Task: estimate the HISS result for the (100) surface of W2B3 [Imm2] (12.1 Å film) (remark: doubtful: it includes the strain energy of another functional's geometry).
Answer: surface energy 3.79 J/m2